Simulation summary

Formula	Space group	Case	Method	Remark	Result
ZnIn6GeN8	P3m1	+2.25% shear strain between [1-100] and [0001]	HSE06 hybrid DFT	-	computed smallest direct gap 0.570 eV
BaCl2	Fm-3m, no. 225	cell parameters taken from SrCl2	r2SCAN meta-GGA	-	shear modulus (Hill average) 14.14 GPa; Young's modulus (Hill average) 39.43 GPa; elastic constant C11 88.37 GPa; elastic constant C12 49.29 GPa; elastic constant C44 11.36 GPa
In2Ga2S3Se	P3m1, no. 156	+1.5% (0001) biaxial strain, out-of-plane dimension fixed	HSE06@PBE	-	computed band gap 1.33 eV
Cr3MnAs4	P2/m, no. 10	-	MACE-MPA-0 (machine-learned potential)	without LO-TO splitting	highest zone-center phonon 259 cm-1